Crystal & Symmetry & observed & Method & Result \\
\hline
TcI2Cl2 & P2/c & - & r2SCAN & crystal density 4.26 g/cm^3; energy relative to the most stable decomposition products 3 meV per atom; cohesive energy 2.88 eV/atom \\
TaV$_2$H$_2$ & P$\bar{6}$m2, No. 187 & - & r2SCAN & crystal density 9.45 g/cm^3; energy relative to the most stable decomposition products 103 meV per atom; cohesive energy 4.51 eV/atom; DOS at E$_F$ 0.46 per eV per atom \\
monoclinic RbNaSb2O6 & C2/m, No. 12 & - & r2SCAN+rVV10 & crystal density 4.40 g/cm^3; cohesive energy 4.24 eV/atom \\
tetragonal PbSnF$_4$ & - & density = 6.57 g/cm³ (tetragonal, X-ray density) & r2SCAN+rVV10 & crystal density 7.12 g/cm^3; energy relative to the most stable decomposition products -12 meV per atom; cohesive energy 4.21 eV/atom \\
NaLaFeN$_2$ & I4mm, No. 107 & - & r2SCAN & crystal density 4.80 g/cm^3; energy relative to the most stable decomposition products 283 meV per atom; cohesive energy 4.38 eV/atom; DOS at E$_F$ 0.40 per eV per atom \\
LaAl$_2$Ge$_2$ & P$\bar{3}$m1, No. 164 & - & r2SCAN & crystal density 4.99 g/cm^3; energy relative to the most stable decomposition products -34 meV per atom; cohesive energy 4.32 eV/atom; DOS at E$_F$ 0.35 per eV per atom \\
SnTaSe$_2$ & P6$_3$/mmc, No. 194 & - & r2SCAN+rVV10 & crystal density 8.17 g/cm^3; energy relative to the most stable decomposition products 4 meV per atom; cohesive energy 5.00 eV/atom; DOS at E$_F$ 0.29 per eV per atom \\
KMnF$_4$ & P2$_1$/c, No. 14 & - & PBE & crystal density 2.93 g/cm^3; cohesive energy 4.21 eV/atom \\
ZrSnO$_3$ & C2/m, No. 12 & - & PBE & crystal density 4.10 g/cm^3; energy relative to the most stable decomposition products 76 meV per atom; cohesive energy 6.23 eV/atom \\
Rb$_3$Tl$_2$Gd$_3$O$_8$ & R3m, No. 160 & - & PBE & crystal density 7.17 g/cm^3; energy relative to the most stable decomposition products 37 meV per atom; cohesive energy 4.76 eV/atom \\
Re$_2$BeSi$_3$ & I4$_1$md, No. 109 & - & r2SCAN & crystal density 10.50 g/cm^3; energy relative to the most stable decomposition products -50 meV per atom; cohesive energy 5.92 eV/atom \\
Li3NdMg2Pt3 & Amm2 & - & r2SCAN & crystal density 8.28 g/cm^3; DOS at E$_F$ 0.359 per eV per atom \\
PbSnSeS & P2$_1$/m, No. 11 & - & r2SCAN+rVV10 & crystal density 6.81 g/cm^3; energy relative to the most stable decomposition products 33 meV per atom; cohesive energy 3.65 eV/atom \\
HoRhBi & Pnma, No. 62 & - & PBE & crystal density 11.67 g/cm^3; energy relative to the most stable decomposition products 40 meV per atom; DOS at E$_F$ 0.592 per eV per atom \\
S2Cl3 & P-1 & - & r2SCAN+D4 & crystal density 2.00 g/cm^3; energy relative to the most stable decomposition products 49 meV per atom \\
HgO & P3$_1$12, No. 151 & HgO (Pnma): density = 11.14 g/cm³ (298 K) & r2SCAN+D4 & crystal density 10.50 g/cm^3 \\
La$_2$Os$_2$I & P6$_3$/mmc, No. 194 & - & r2SCAN+rVV10 & crystal density 9.15 g/cm^3; energy relative to the most stable decomposition products -42 meV per atom; cohesive energy 6.08 eV/atom; DOS at E$_F$ 0.95 per eV per atom \\
KBa$_2$Zn$_3$Si$_3$ & P$\bar{6}$2m, No. 189 & - & PBE & crystal density 4.06 g/cm^3; energy relative to the most stable decomposition products 61 meV per atom; cohesive energy 2.65 eV/atom; DOS at E$_F$ 0.23 per eV per atom \\
Zr$_3$PbH & Pm$\bar{3}$m, No. 221 & - & r2SCAN & crystal density 8.71 g/cm^3; energy relative to the most stable decomposition products 33 meV per atom; cohesive energy 4.81 eV/atom; DOS at E$_F$ 0.98 per eV per atom \\
CuCrF$_8$ & P$\bar{1}$, No. 2 & - & r2SCAN+U & crystal density 3.37 g/cm^3 \\
inverse perovskite LiBaF$_3$ & - & density = 5.237 g/cm³ (single crystal, 293 K, X-ray density) & r2SCAN+rVV10 & crystal density 5.38 g/cm^3; energy relative to the most stable decomposition products -38 meV per atom; cohesive energy 5.15 eV/atom \\
YbVO$_4$ & P4/nbm, No. 125 & - & r2SCAN & crystal density 7.08 g/cm^3; energy relative to the most stable decomposition products 55 meV per atom; cohesive energy 6.02 eV/atom \\
KAgSe & P4/nmm & density = 4.84 g/cm³ (PbFCl type, X-ray density, X-ray diffraction) & PBE & crystal density 4.65 g/cm^3; energy relative to the most stable decomposition products 38 meV per atom; cohesive energy 2.67 eV/atom \\
hexagonal CsMgBr3 & P63/mmc, No. 194 & - & r2SCAN & crystal density 3.96 g/cm^3; energy relative to the most stable decomposition products -34 meV per atom; cohesive energy 3.18 eV/atom \\